At the DFT-r2SCAN level, Si3 U1 [Pm-3m] shows an average DOS within approximately ±0.2 eV of the Fermi level of 0.687 states/eV per atom and a Fermi velocity averaged over the Fermi surface of 4.580 10⁵ m/s.
At the DFT-r2SCAN level, the (110) surface of Ir1 V8 [I4/mmm] (6.3 Å thin film) shows an average DOS within approximately ±0.2 eV of the Fermi level of 1.175 states/eV per atom.
According to DFT-r2SCAN, the (001) surface of In2 La2 Pd1 [C2/m] (11.3 Å thin film) has an average DOS within approximately ±0.2 eV of the Fermi level of 0.901 states/eV per atom.
At the DFT-HSE06 level, the (110) surface of Co1 Y2 Zn1 [Fm-3m] (4.8 Å thin film) shows an average DOS within approximately ±0.2 eV of the Fermi level of 0.681 states/eV per atom.
At the r2SCAN+SOC level, the (100) surface of BaIrCu [C2/m] (21.2 Å film) shows an average DOS within approximately ±0.2 eV of the Fermi level of 0.355 states/eV per atom.
According to DFT-HSE06, the (110) surface of Heusler HfNi2Al [Fm-3m] (10.6 Å film) has an average DOS within approximately ±0.2 eV of the Fermi level of 0.418 states/eV per atom.
At the DFT-r2SCAN level, a 2D form of Nb1 Te2 [P-6m2] (1 monolayer) shows an average DOS within approximately ±0.2 eV of the Fermi level of 0.976 states/eV per atom.
At the DFT-r2SCAN level, the (101) surface of Bi4 Pd1 Rh1 [P4/mmm] (3.9 Å thin film) (remark: doubtful: the k-mesh, or the interpolation on it, may be too coarse) shows an average DOS within approximately ±0.2 eV of the Fermi level of 0.523 states/eV per atom.
At the DFT (LDA) level, BaCo2Si2 [I4/mmm] shows an average DOS within approximately ±0.2 eV of the Fermi level of 0.418 states/eV per atom.
According to DFT-PBEsol, the (11-20) surface of InB2P2As [P3m1] (5.2 Å film) has an average DOS within approximately ±0.2 eV of the Fermi level of 0.207 states/eV per atom.
According to DFT (LDA), the (110) surface of Al3 Co2 Ni1 [P4/mmm] (8.0 Å thin film) has an average DOS within approximately ±0.2 eV of the Fermi level of 0.633 states/eV per atom.
According to WC, the (111) surface of Ra2 Sn1 [Fm-3m] (4.9 Å thin film) has an average DOS within approximately ±0.2 eV of the Fermi level of 0.918 states/eV per atom.
At the DFT-HSE06 level, the (100) surface of Bi4 Se1 Y5 [I4/m] (19.4 Å thin film) (remark: doubtful) shows an average DOS within approximately ±0.2 eV of the Fermi level of 0.270 states/eV per atom.
According to vdW-DF-cx, the (0001) surface of Ni3Ge2 [R-3m] (12.2 Å film) has an average DOS within approximately ±0.2 eV of the Fermi level of 0.611 states/eV per atom.
According to BLYP, the (11-20) surface of Ca1 Hg2 [P6/mmm] (12.2 Å thin film) (remark: doubtful) has an average DOS within approximately ±0.2 eV of the Fermi level of 0.554 states/eV per atom.
According to rev-vdW-DF2, Ir1 Ru1 [P-6m2] has an average DOS within approximately ±0.2 eV of the Fermi level of 0.884 states/eV per atom.
At the MS-PBEl level, Ba2 Ga1 Sr1 [P4/mmm] shows an average DOS within approximately ±0.2 eV of the Fermi level of 0.748 states/eV per atom and a Fermi velocity averaged over the Fermi surface of 3.450 10⁵ m/s.
According to DFT-r2SCAN, the (100) surface of ordered Ba₀.₅Ca₀.₅ [P4/nmm] (14.0 Å thin film) has an average DOS within approximately ±0.2 eV of the Fermi level of 1.270 states/eV per atom.
According to MS-B86bl, a (0001)-cut slab of Co1 Ru4 (around 11 Å thick, {111} surface in the parent cubic setting, substitutional Ir on the outermost Ru sites) has an average DOS within approximately ±0.2 eV of the Fermi level of 1.120 states/eV per atom, a spin polarisation of the electronic states near the Fermi level of 1.72 % and a maximum spin magnetic moment on a single atom of 1.681 Bohr magnetons.
At the DFT-HSE06 level, the (110) surface of Ir4 Zn5 [I4/mmm] (11.2 Å thin film) shows an average DOS within approximately ±0.2 eV of the Fermi level of 0.526 states/eV per atom.
According to mBEEF, the (110) surface of Ag1 Mg2 Ni1 [P4/mmm] (15.2 Å thin film) has an average DOS within approximately ±0.2 eV of the Fermi level of 0.491 states/eV per atom.
According to DFT-r2SCAN, a (100)-cut slab of Ir1 Sn4 (with a thickness of about 13 Å) (remark: doubtful) has an average DOS within approximately ±0.2 eV of the Fermi level of 0.495 states/eV per atom.
According to DFT (LDA), a (110) film of Ti2VSn (about 12 Å thick (on the ordered crystal's own axes)) has an average DOS within approximately ±0.2 eV of the Fermi level of 1.163 states/eV per atom.
According to rMS-RPBEl, a sheet of VSiTe [P4/nmm] (2 layers) has an average DOS within approximately ±0.2 eV of the Fermi level of 0.595 states/eV per atom.